Computed values

rhombohedral Co<sub>2</sub>Sn<sub>3</sub>Te<sub>3</sub>(11-20) (R-3, No. 148) (top layer Te, then Sn<sub>3</sub>Te<sub>2</sub>) was studied in DFT-r2SCAN, where its work function equals 4.57 eV.
Within DFT-r2SCAN, trigonal Cu<sub>2</sub>PdPt<sub>3</sub>(10-11) (P-3m1, No. 164) (top layer a half layer of Pt, then PdCu<sub>2</sub>) is found to have a work function of 5.16 eV.
Within DFT-r2SCAN, tetragonal Si<sub>3</sub>W<sub>5</sub>(110) (top layer 2 Si, then 2 W) is found to have a work function of 4.78 eV.
Within DFT-r2SCAN, the (001) surface of Ca5InAl2 (I4/mcm) (ending in 2 Ca over CaAl2) is found to have a work function of 2.67 eV.
Within DFT-r2SCAN, tetragonal BaPtSi<sub>3</sub>(101) (I4mm, No. 107) (top layer Ba, then Si) is found to have a work function of 1.69 eV.
Within DFT-r2SCAN, monoclinic AgCu<sub>3</sub>F<sub>9</sub>(001) (P2<sub>1</sub>/m, No. 11) (top layer 2 F, then Ag) is found to have a work function of 7.63 eV.
orthorhombic Ga<sub>3</sub>Ti<sub>4</sub>Zn(111) (Fmmm, No. 69) (top layer a half layer of Zn, then Ti) was studied in DFT-r2SCAN, where its work function equals 3.96 eV.
monoclinic Ge<sub>6</sub>La<sub>4</sub>Mg<sub>7</sub>(001) (C2/m, No. 12) (top layer Mg, then LaMg) was studied in DFT-r2SCAN, where its work function equals 3.10 eV.
Within DFT-r2SCAN, tetragonal AgTh<sub>2</sub>(110) (I4/mcm, No. 140) (top layer 2 Th, then Th) is found to have a work function of 2.98 eV.
Within DFT-r2SCAN, tetragonal N<sub>4</sub>YZr<sub>4</sub>(100) (I4/m, No. 87) (top layer ZrN, then ZrN and ZrN) is found to have a work function of 2.77 eV.
Within DFT-r2SCAN, hexagonal AlC<sub>3</sub>Zr<sub>4</sub>(10-11) (P6<sub>3</sub>/mmc, No. 194) (top layer Al, then Zr, Zr, C, ZrC, Al, C, Zr, Zr, Zr (out of ZrC), Zr, C, C, C and ZrC) is found to have a work function of 3.42 eV.
hexagonal CaNi<sub>2</sub>Si(10-10) (P6<sub>3</sub>/mmc, No. 194) (top layer CaNi<sub>2</sub>, then CaNi<sub>2</sub>) was studied in DFT-r2SCAN, where its work function equals 3.46 eV.